Ti3Pd5 (P4/mmm), Cr substituting for Ti (next to 10 Pd and 4 Ti), 1 in 12
functional: DFT-r2SCAN
lattice constant a: 3.276 Å
lattice constant c: 11.46 Å
mean distance from the doped site to its 14 nearest neighbours: 2.911 Å
change in volume per atom: -0.220 %

delafossite InAgO2 (R-3m), Sc_{Ag}, 1 of 7 replaced
functional: DFT-r2SCAN
lattice constant a: 3.293 Å
lattice constant c: 19.07 Å
mean distance from the doped site to its 2 nearest neighbours: 1.985 Å
change in volume per atom: 1.140 %

Zn6Ag5La3 (C2/m), Ag_{La}× (17-fold site), 28-site supercell
functional: rVV10
density of states within about 0.4 eV of the Fermi level: 0.543 states/eV per atom

Zn4MgSe4Te (Cm)
functional: DFT-HSE06
computed widest gap near the Fermi level: 2.227 eV
computed gap between filled and empty levels: 2.227 eV

Mo2Ta2SSe7 (Pm), Bi_{Se} (site 4 of 7), 1 of 14 replaced
functional: r2SCAN+D3(BJ)
lattice constant a: 5.824 Å
lattice constant b: 3.318 Å
lattice constant c: 13.17 Å
mean distance from the doped site to its 3 nearest neighbours: 2.992 Å
change in volume per atom: 1.188 %

PtNa2S2(010) (Immm), film 9.9 angstroms in thickness
functional: HISS+SOC
computed band gap: 1.29 eV

ZnMg2O3, slab cut parallel to the (001) plane, approx. thickness: 13 Å, orientation: {100} (parent cubic basis), substitution: Cd for outermost Zn
functional: DFT-HSE06
electron affinity: 2.04 eV

RuB (P-6m2), Li substituting for Ru, 1 in 18
functional: PET-OMAD-S (machine-learned potential)
substitution energy: 2.20 eV

Y2TeS (P63/mmc), (11-20) surface, 6.0 Å film
functional: DFT-HSE06
density of states within about 0.2 eV of the Fermi level: 0.357 states/eV per atom

ThFr2I6(0001) (P-3m1), film 13.7 angstroms in thickness
functional: DFT-HSE06
mean distance to the nearest neighbour: 3.303 Å
distance between the film's outermost nuclei: 10.76 Å
shortest distance between two atoms: 3.055 Å

FeSr4SbO8 (Cmmm), V_{Sr}× (site 2 of 2), 28-site supercell
functional: DFT-HSE06
remark: not the ground state
computed widest gap near the Fermi level: 1.355 eV
computed gap between filled and empty levels: 1.355 eV
net spin moment of the cell: 8 μB
largest spin moment on one atom: 3.477 μB

Nb2HfSb(001) (Cmcm), film 5.3 angstroms in thickness
functional: DFT-HSE06
density of states within about 0.2 eV of the Fermi level: 0.689 states/eV per atom

Co5BSi2(101) (I4/mcm), film 3.8 angstroms in thickness
functional: PBEsol+DMFT
largest lasting moment of a d shell in the paramagnet: 0.688 μB
largest instantaneous moment of a d shell: 1.535 μB
mass enhancement of the quasiparticles: 2.120

Ir3Pt (R-3m), (11-20) surface, 6.8 Å film
functional: DFT-PBEsol
work function: 5.04 eV

VZnO3 (Pnma)
functional: DFT-HSE06
net magnetic moment: 0.20 μB per atom

Cu5Au (P-62m), V_{Cu}× (next to 3 Au and 9 Cu), 36-atom host supercell, Cu-rich regime
functional: DFT-r2SCAN
remark: doubtful
formation energy: 0.75 eV